## bcc Cr (100)/cubic C (111) Schottky contact, coincidence cell 2
r2SCAN+rVV10 with HSE06 band edges results
remark: this method failed a lab check: a barrier's change between two metals on one substrate
electron barrier: 3.88 eV
hole barrier: 1.43 eV

## P63/mmc Ti(0001) on P63/mmc WSe2(0001)
r2SCAN+rVV10 with HSE06 band edges results
remark: this method failed a lab check: a barrier's change between two metals on one substrate
electron barrier: 0.671 eV
hole barrier: 0.744 eV

## fcc Ag (110)/cubic MgAl₂O₄ (110) Schottky contact
r2SCAN+rVV10 with HSE06 band edges results
remark: this method failed a lab check: a barrier's change between two metals on one substrate
electron barrier: 3.14 eV
hole barrier: 4.13 eV

## bcc W (110)/monoclinic Ga₂O₃ (100) Schottky contact
r2SCAN+rVV10 with HSE06 band edges results
remark: this method failed a lab check: a barrier's change between two metals on one substrate
electron barrier: 0.575 eV
hole barrier: 3.59 eV
experiment: W on Ga2O3 (β): Schottky barrier for electrons 1.05 eV (unintentionally doped, e-beam evaporated contact, ideality factor 2.68, I-V)